{"compound": "cubic Cu₂O (copper(I) oxide)", "space_group": "Pn3̄m", "system": "Re-on-Cu substitution (ReCu)", "method": "r2SCAN with HSE06 band edges", "ZPL (h⁺ capture at q = 0) [eV]": 1.23, "E_rel (h⁺ capture at q = 0) [eV]": 0.10, "emission bandwidth at 300 K for hole capture by a center of charge 0 [eV]": 0.17}
{"compound": "decomposition of adsorbed CH₂C(CH)CH to adsorbed CH₂CCH and adsorbed CH on Al/Ru-terminated RuAl(110)", "method": "harmonic transition-state theory on r2SCAN+rVV10//rev-vdW-DF2", "remark": "the same calculation in rev-vdW-DF2 missed its lab check on barriers; the slab's lower magnetic state isn't used", "200 °C forward rate constant, log10(k/s⁻¹)": 10.8, "300 °C forward rate constant, log10(k/s⁻¹)": 11.2, "400 °C forward rate constant, log10(k/s⁻¹)": 11.5, "log10 of the reverse reaction rate per site in s⁻¹ at unit coverages and 300 °C": 3.2}
{"compound": "aqueous conversion of [CeF3(OH)(H2O)2]⁻ (roughly octahedral, doublet) to [CeF3(OH)]⁻ (tetrahedral, doublet)", "system": "balanced by liquid water", "method": "ωB97M-V/SMD//B3LYP-D4 with no outer waters", "remark": "not checked against measurements", "standard Gibbs free energy change at 25 °C [kJ mol⁻¹]": -7.7}
{"compound": "gaseous CoCp(CO)(NH3)", "system": "name: ammine(carbonyl)(cyclopentadienyl)cobalt", "method": "binary-encounter-Bethe (BEB) theory on G0W0 levels//ωB97X-D3(BJ)", "remark": "not checked against measurements; a ground state's spin is unsure", "electron collisional ionisation rate coefficient in a Maxwellian plasma with kT_e = 2 eV [m³/s]": 1.5e-15, "electron collisional ionisation rate coefficient in a Maxwellian plasma with kT_e = 3 eV [m³/s]": 7.7e-15, "electron collisional ionisation rate coefficient in a Maxwellian plasma with kT_e = 5 eV [m³/s]": 3.7e-14, "electron collisional ionisation rate coefficient in a Maxwellian plasma with kT_e = 10 eV [m³/s]": 1.7e-13}
{"compound": "amorphous In-Ga-Zn oxide (In:Ga:Zn = 1:4:1)", "system": "In atom (bonded to 6 O; 2.76 Å from the defect) at interstitial H (charge +1; as a hydroxyl; nearest metals Ga at 2.2 Å, Zn at 2.4 Å, Ga at 2.7 Å, In at 2.8 Å and In at 2.9 Å)", "method": "HSE06 on r2SCAN geometries", "remark": "such values missed their lab check, which had only other elements; a learned potential made the glass", "quadrupole coupling constant C_Q of ¹¹⁵In [MHz]": 134}
{"compound": "fluorinated α-phase Al₂O₃(0001) with 10.2 F per square nanometre", "system": "ligand transfer F* + HI → I* + HF, which hands I to a top Al atom (originally bonded to 2 O and 2 F), 1.37 nm² cell", "method": "HSE06-D3(BJ)//r2SCAN+rVV10", "remark": "not checked against measurements; the starting site has a lower form", "energy of adsorption before the reaction step (negative if bound) [eV]": -0.37, "E_rxn, isolated reactants to isolated products [eV]": 0.04, "reaction energy from the separated reactants to the adsorbed products, before desorption [eV]": -0.06, "ΔE_des of the gaseous product [eV]": 0.11}
{"compound": "cubic HfN (hafnium nitride)", "space_group": "Fm3̄m", "system": "P bound to the Hf vacancy, P next to 1 N", "method": "PBEsol on rescaled r2SCAN geometries", "remark": "not checked against measurements; the small cell strains the interstitial, raising its energy", "E_b of interstitial P to the vacancy (no ZPE, E_b > 0 for attraction) [eV]": 2.86, "E_b(P–vacancy) for interstitial P (positive = bound, incl. r²SCAN ZPE) [eV]": 2.89}
{"compound": "SiO₂(101) (α-cristobalite) with 2.4 trimethylsiloxy groups and 2.4 OH per nm²", "system": "reaction O-H* + AlMe3 → O-AlMe2* + CH4 (first ligand exchange), 1.63 nm² cell", "method": "HSE06-D3(BJ)//r2SCAN+rVV10 with a CCSD(T) cluster correction", "remark": "r2SCAN+rVV10 missed its lab check on barriers; includes a rearrangement after desorption", "overall barrier E_b (biggest climb from any state to a downstream state, up to and including desorption) [eV]": 0.67}
{"compound": "the first transition state in the aqueous cleavage of the Si-N bond of SiF3-N(SiH3)2 (a cluster model of silicon nitride) by F⁻", "system": "no further explicit waters, etchant at 1 mol/L, associative path; at this point: Si-F forms", "method": "B3LYP-D4/C-PCM", "Si(central)–N(leaving) bond length [Å]": 1.692, "magnitude of the unstable-mode frequency [cm-1]": 63, "interatomic distance r(Si-F) for the developing bond [Å]": 3.059, "∠(incoming group···central atom–leaving group) [degrees]": 177}
{"compound": "Mo(110), with half a layer of O in threefold hollows (2×1)", "system": "band of the in-plane vibration of H bonded to three Mo (the lower in wavenumber of 2 such; one mode per cell) at the reacting site after the step N2H4 → NHNH2* + H* (N2H4 dissociates at a bond to H), 1.1 nm² cell", "method": "r2SCAN+rVV10", "remark": "the product may have lower forms", "participation of the named motion in the band [%]": 78}
{"compound": "H_i in a-In-Ga-Zn-O (In:Ga:Zn = 1:3:2)", "system": "168-atom sample no. 8", "method": "HSE06 (relaxed in HSE06) + transition-state theory with r2SCAN prefactors", "remark": "a learned potential made the glass; the activation energy is too high, to judge by measurements", "log10 of the diffusion prefactor in cm²/s (charge +1, 100 to 400 °C)": -1.4}
{"compound": "interstitial F in amorphous Ga-Zn-O with an Ga/Zn atomic ratio of 5/1", "system": "at a site where it rests at charge -1 as a fluoride ion, with F bonded to Ga at 2.09 Å, Ga at 2.10 Å, Ga at 2.23 Å, Ga at 2.30 Å, Fermi level at the conduction band minimum, against ½F2", "method": "r2SCAN", "remark": "a learned potential made the glass; not checked against measurements; one site in one model", "defect formation energy, q = -1 [eV]": -3.53}